Formula & Symmetry & System & Theory & Remark & Result \\
\hline
tetragonal N3 Y1 Zr2 & #139 & (001)-oriented surface, 13.9 Å film & DFT (LDA) & - & density of states within about 0.2 eV of the Fermi level 0.268 states/eV per atom \\
Ag2 Ga2 Mg1 Sr1 & - & (10-10) film, about 12 Å thick & DFT-PBEsol & doubtful & density of states within about 0.2 eV of the Fermi level 0.534 states/eV per atom \\
orthorhombic Au1 Pt3 & #47 & (110)-oriented surface, 11.4 Å film & DFT-PBEsol & - & density of states within about 0.2 eV of the Fermi level 1.606 states/eV per atom \\
tetragonal Co1 Pt4 & #87 & (110)-oriented surface, 4.3 Å film & DFT-HSE06 & - & density of states within about 0.2 eV of the Fermi level 0.467 states/eV per atom; spin polarisation near the Fermi level -29.37 %; largest spin moment on one atom 2.522 μB \\
B1 Cr2 Pt6 & - & (111) film, about 14 Å thick (on the ordered crystal's own axes), with Mo for the outermost Cr & DFT-PBEsol & - & density of states within about 0.2 eV of the Fermi level 0.807 states/eV per atom; spin polarisation near the Fermi level 64.74 %; largest spin moment on one atom 3.415 μB \\
tetragonal Pb1 Te3 & #129 & (100)-oriented surface, 11.2 Å film & r²SCAN+rVV10 & - & density of states within about 0.2 eV of the Fermi level 0.301 states/eV per atom \\
La4CuZn & P4/mmm & (110) surface, 5.2 Å film & DFT-r2SCAN & - & density of states within about 0.2 eV of the Fermi level 1.298 states/eV per atom \\
C3 Hf3 N2 Nb2 & - & (110) film, about 9 Å thick (on the ordered crystal's own axes), with B for the outermost C & DFT-r2SCAN & - & density of states within about 0.2 eV of the Fermi level 0.234 states/eV per atom \\
Mn5FeCo4 & P4/mmm & - & DFT-r2SCAN & doubtful & density of states within about 0.2 eV of the Fermi level 0.683 states/eV per atom; spin polarisation near the Fermi level 83.39 %; largest spin moment on one atom 3.252 μB \\
orthorhombic In1 Sn4 Sr1 & #71 & - & MS-PBEl & - & density of states within about 0.2 eV of the Fermi level 0.417 states/eV per atom \\
tetragonal Ba1 Ga1 Pd2 Sb1 & #129 & (100)-oriented surface, 9.3 Å film & DFT-PBEsol & - & density of states within about 0.2 eV of the Fermi level 0.617 states/eV per atom \\
tetragonal Co2 Nb1 Sc1 & #123 & (110)-oriented surface, 4.3 Å film & DFT (LDA) & - & density of states within about 0.2 eV of the Fermi level 0.839 states/eV per atom; largest spin moment on one atom 0.000 μB \\
tetragonal Al4 Cu2 Ir2 Ru1 & #119 & (100)-oriented surface, 6.1 Å film & DFT-HSE06 & - & density of states within about 0.2 eV of the Fermi level 0.278 states/eV per atom \\
tetragonal Cu2 In1 Sc2 & #127 & (100)-oriented surface, 3.6 Å film & r²SCAN+D3(BJ)+SOC & - & density of states within about 0.2 eV of the Fermi level 1.040 states/eV per atom \\
monoclinic In1 Ir1 & #12 & (100)-oriented surface, 12.0 Å film & r²SCAN+SOC & - & density of states within about 0.2 eV of the Fermi level 0.606 states/eV per atom \\
cubic Ag1 Pd2 Sb1 & #225 & - & WC & - & density of states within about 0.2 eV of the Fermi level 0.402 states/eV per atom; mean Fermi velocity 7.339 10⁵ m/s \\